When Fe on the Pd site (Fe_Pd) in Pd2Si (P-62m) (most stable of the symmetry-inequivalent sites, chemical-potential limits from the pure elements or the onset of spontaneous vacancies, other compounds neglected) is calculated with RPBE on r2SCAN geometries (remark: not checked against measurements), the defect formation energy of dissolved Fe, Pd-rich chemical potentials, bulk Fe reference is 1.21 eV and the defect formation energy of dissolved Fe, Si-rich chemical potentials, bulk Fe reference is 0.22 eV. We ran optB86b-vdW on r2SCAN geometries on Sc on Ta's site in TaSi2 (P6222) (remark: not checked against measurements) and found that its heat of solution of scandium (references: bulk Sc and bulk Ta) is -0.03 eV. We ran RPBE on r2SCAN geometries on Ge on the N site (Ge_N) in HfN (Fm-3m) (remark: not checked against measurements) and found that its Ge impurity formation energy, referenced to bulk Ge and N2 is 5.54 eV. We ran optB86b-vdW on r2SCAN geometries on Cr on Ti's site in TiN (Fm-3m) (remark: not checked against measurements) and found that its heat of solution of chromium (references: bulk Cr and bulk Ti) is 2.82 eV. We ran DFT (r2SCAN) on Mo on Ta's site in TaN (P-62m) (the lowest of the inequivalent sites, rich limits set by the pure elements or spontaneous vacancies, ignoring other compounds) (remark: not checked against measurements; may not be converged with the cell's size) and found that its defect formation energy of dissolved Mo, Ta-rich chemical potentials, bulk Mo reference is 1.79 eV and its defect formation energy of dissolved Mo, N-rich chemical potentials, bulk Mo reference is -0.90 eV. When one NO molecule in porous OSG (SiCOH) with CH3/Si = 2/3 (Si27C18O45H54 cell) (most stable site in a single supercell, center 2.43 Å from the nearest unperturbed host atom, shortest guest–host distance d(O–H) = 2.72 Å) is calculated with r2SCAN on r2SCAN+rVV10 geometries (remark: not checked against measurements; the glass is a bond-switching model; the search can miss sites where the gas takes an electron or reacts), the solution energy (relative to the free gas, negative if bound) is -0.08 eV. We ran optB86b-vdW on r2SCAN geometries on Cr on Ru's site in RuAl (Pm-3m) (rich limits set by the pure elements or spontaneous vacancies, ignoring other compounds) (remark: not checked against measurements) and found that its defect formation energy of dissolved Cr, Ru-rich chemical potentials, bulk Cr reference is 1.03 eV and its defect formation energy of dissolved Cr, Al-rich chemical potentials, bulk Cr reference is -0.23 eV. We ran DFT (r2SCAN) on Mo on the Zr site (Mo_Zr) in ZrSi2 (Cmcm) (remark: not checked against measurements) and found that its heat of solution of molybdenum (references: bulk Mo and bulk Zr) is 2.34 eV. We ran optB86b-vdW on r2SCAN geometries on Al in an interstitial position (Al_i) in NiSi2 (Fm-3m) (remark: not checked against measurements; it pushes an atom of Si off its site) and found that its Al defect formation energy (reference: elemental bulk Al) is 3.04 eV. We ran PBEsol on rescaled r2SCAN geometries on one F atom captured by the C monovacancy in Ta2AlC (P63/mmc) (F at C vacancy, 3 Ta and 3 Al neighbours, vacancy formation included, F from HF releasing H2, elemental C reference) (remark: not checked against measurements; a site further from the vacancy may bind it more) and found that its solution energy without ZPE correction is 3.68 eV and its ΔE_sol (with r2SCAN ZPE correction) is 3.64 eV. We ran optB86b-vdW on r2SCAN geometries on Co on the Si site (Co_Si) in Ni2Si (Pnma) (rich limits from the elemental reference phases or the onset of spontaneous vacancy formation, neglecting secondary compound phases) (remark: not checked against measurements) and found that its defect formation energy of dissolved Co, Ni-rich chemical potentials, bulk Co reference is 0.35 eV and its defect formation energy of dissolved Co, Si-rich chemical potentials, bulk Co reference is 1.96 eV. We ran optB86b-vdW on r2SCAN geometries on Cd on Sc's site in ScAl (Pm-3m) (remark: not checked against measurements) and found that its heat of solution of cadmium (references: bulk Cd and bulk Sc) is 1.21 eV. We ran RPBE on rescaled r2SCAN geometries on Br trapped at a vacancy of Al in OsAl (Pm-3m) (Br next to 8 Os and 6 Al, including the vacancy's formation, Br taken from Br2 gas, removed Al referred to the pure element) (remark: not checked against measurements) and found that its solution energy without ZPE correction is 5.43 eV and its ΔE_sol (with r2SCAN ZPE correction) is 5.44 eV. When Cd in an interstitial position (Cd_i) in Mo2C (Pbcn) is calculated with PBEsol on r2SCAN geometries (remark: not checked against measurements), the Cd defect formation energy (reference: elemental bulk Cd) is 7.56 eV. We ran RPBE on r2SCAN geometries on Zr on the Si site (Zr_Si) in Ni3Si (Pm-3m) (remark: not checked against measurements) and found that its heat of solution of zirconium (references: bulk Zr and bulk Si) is 0.65 eV. When Ni on Al's site in AuAl2 (Fm-3m) (rich limits set by the pure elements or spontaneous vacancies, ignoring other compounds) is calculated with DFT (r2SCAN) (remark: not checked against measurements), the defect formation energy of dissolved Ni, Au-rich chemical potentials, bulk Ni reference is 0.63 eV and the defect formation energy of dissolved Ni, Al-rich chemical potentials, bulk Ni reference is 1.36 eV. When one Kr atom in HfAl2O5 in non-crystalline form (most stable site in a single supercell, center 2.19 Å from the nearest unperturbed host atom, shortest guest–host distance d(Kr–O) = 2.75 Å) is calculated with rev-vdW-DF2 on r2SCAN+rVV10 geometries (remark: not checked against measurements; a learned potential made the glass), the solution energy (relative to the free gas, negative if bound) is 1.77 eV. When one H2O molecule in GeSe2 in non-crystalline form (most stable site in a single supercell, center 2.52 Å from the nearest unperturbed host atom, shortest guest–host distance d(O–Ge) = 1.98 Å) is calculated with r2SCAN+rVV10 (remark: not checked against measurements; a learned potential made the glass; bonds of the glass change), the solution energy (relative to the free gas, negative if bound) is -0.56 eV and the zero-point vibrational energy (ZPVE) correction to the solution energy is 0.08 eV. We ran DFT (r2SCAN) on an extra W atom in amorphous SiO2 (charge 0, mean over cells' lowest sites) (remark: not checked against measurements; a learned potential made the glass) and found that its formation energy in the W-rich limit (bulk W reference) is 5.65 eV and its solution energy with a gas-phase W atom as reference is -2.27 eV. We ran PBEsol on r2SCAN geometries on Ga on Ti's site in TiB2 (P6/mmm) (rich limits set by the pure elements or spontaneous vacancies, ignoring other compounds) (remark: not checked against measurements; may not be converged with the cell's size) and found that its defect formation energy of dissolved Ga, Ti-rich chemical potentials, bulk Ga reference is 5.51 eV and its defect formation energy of dissolved Ga, B-rich chemical potentials, bulk Ga reference is 2.12 eV. When Ge on the Ti site (Ge_Ti) in TiSi2 (Cmcm) is calculated with DFT (r2SCAN) (remark: not checked against measurements), the heat of solution of germanium (references: bulk Ge and bulk Ti) is 5.32 eV. When an extra W atom in amorphous LaAlO3 (charge +6, Fermi level at mid-gap, mean over cells' lowest sites) is calculated with HSE06 on r2SCAN geometries (remark: not checked against measurements; a learned potential made the glass), the solution energy with a gas-phase W atom as reference is -6.35 eV. When interstitial Br in Mo3Si (Pm-3n) (most stable site, Br next to 1 Si and 3 Mo, host Si displaced off the lattice sites, Br taken from Br2 gas) is calculated with RPBE on rescaled r2SCAN geometries (remark: not checked against measurements; the small cell strains the interstitial, raising its energy), the solution energy without ZPE correction is 9.77 eV and the ΔE_sol (with r2SCAN ZPE correction) is 9.81 eV. When interstitial B in ZrN (Fm-3m) (most stable site, B takes a site of N and pushes that atom out, B next to 1 N, host N displaced off the lattice sites, B taken from B2H6 with release of H2) is calculated with r2SCAN+rVV10 on rescaled r2SCAN geometries (remark: not checked against measurements), the solution energy without ZPE correction is 3.62 eV and the ΔE_sol (with r2SCAN ZPE correction) is 3.31 eV.